DFT results

Calculations on the (0001) surface of V2RhC [P63/mmc] with r2SCAN yield a surface energy of 2.38 J/m2.

Calculations on BaS2C2N2 (100) [No. 15] with r2SCAN yield a surface energy of 0.18 J/m2.

With r2SCAN, we obtain for half-Heusler BiNiSc (100) [No. 216] (without spin polarization) (remark: may be polar) a surface energy of 1.40 J/m2.

With r2SCAN, we obtain for NiCo (331) [No. 227] a surface energy of 2.52 J/m2.

Calculations on Cd4TeSe3 (001) [No. 25] with r2SCAN+rVV10 yield a surface energy of 0.54 J/m2.

Calculations on NaB3H8 (210) [No. 31] with r2SCAN+rVV10 yield a surface energy of 0.23 J/m2.

Calculations on ThB2C2 (001) [No. 127] with r2SCAN yield a surface energy of 1.88 J/m2.

Calculations on Te2O5 (102) [No. 4] with r2SCAN yield a surface energy of 0.75 J/m2.

Calculations on the (21-31) surface of Co4GaGe3 [R3] with r2SCAN yield a surface energy of 1.50 J/m2.

With r2SCAN+rVV10, we obtain for SiI2Br (130) [No. 12] a surface energy of 0.11 J/m2.

Calculations on the (100) surface of ZnBeGe2N4 [Pc] with r2SCAN yield a surface energy of 1.94 J/m2.

With r2SCAN, we obtain for Rh3CaB2 (11-21) [No. 191] a surface energy of 1.89 J/m2.

Calculations on SnCoSc (201) [No. 62] with r2SCAN yield a surface energy of 1.44 J/m2.

With r2SCAN+rVV10, we obtain for NaAsS2 (120) [No. 14] a surface energy of 0.30 J/m2.

With r2SCAN, we obtain for Mo4Lu2O15 (010) [No. 14] a surface energy of 0.55 J/m2.

Calculations on GaZnMg14 (0001) [No. 187] with r2SCAN yield a surface energy of 0.59 J/m2.

With r2SCAN, we obtain for the (31-2) surface of Pd2Au5 [C2/c] (remark: perhaps lowered by a distortion) a surface energy of 1.01 J/m2.

Calculations on AlNi4Fe3 (112) [No. 139] with r2SCAN yield a surface energy of 2.32 J/m2.

Calculations on K2S2O7 (310) [No. 15] with r2SCAN (remark: perhaps lowered by a distortion) yield a surface energy of 0.24 J/m2.

Calculations on Zr9S2 (211) [No. 141] with r2SCAN yield a surface energy of 1.67 J/m2.

With r2SCAN, we obtain for Ga4Co2Er3 (21-30) [No. 174] a surface energy of 1.48 J/m2.

With r2SCAN, we obtain for the (211) surface plane of tolovkite (IrSbS) (remark: may be polar) a surface energy of 1.57 J/m2.

With r2SCAN, we obtain for Nb2LiO5 (100) [No. 63] a surface energy of 0.84 J/m2.

Calculations on Na2S (10-10) [No. 194] with r2SCAN (remark: perhaps lowered by a distortion) yield a surface energy of 0.33 J/m2.

With r2SCAN, we obtain for Ta3O8 (101) [No. 51] a surface energy of 0.75 J/m2.

Calculations on In3PdSr (100) [No. 107] with r2SCAN yield a surface energy of 0.78 J/m2.

With r2SCAN, we obtain for ZnZr3N (010) [No. 63] a surface energy of 1.76 J/m2.

Calculations on PtCa3Sr (010) [No. 65] with r2SCAN yield a surface energy of 0.39 J/m2.

Calculations on the (21-30) surface of PrFeCo4 [P-6m2] with r2SCAN yield a surface energy of 1.86 J/m2.

Calculations on Co4Zr4Si7 (100) [No. 139] (without spin polarization) with r2SCAN yield a surface energy of 2.20 J/m2.

With r2SCAN+rVV10, we obtain for the (100) surface of HAsO3 [P-1] a surface energy of 0.25 J/m2.

Calculations on the (11-29) surface of MgNi3H6 [R3] (no spin) with r2SCAN yield a surface energy of 0.76 J/m2.